Compound & Case & Functional & Remark & Core-level Zr 3d5/2 binding-energy shift (relative to the substrate's own line) [eV] \\
\hline
hydroxyl-covered monoclinic ZrO$_{2}$($\bar{1}$11) with a bridging OH density of 4.5 × 10¹⁴ cm⁻² & surface Zr atom (bonded to 6 O, and to O of the adsorbate; 1.6 Å below the adsorbate-free surface's top heavy atom) beside intact adsorbed CF3COOH, coverage 0.75 per nm² & PBEsol ΔSCF on r2SCAN+rVV10 geometries & its lab check passed, but had no case like this; at best metastable, as a reacted form is lower; a bond of the surface opens; less sure for a transition metal in a compound & 0.20 \\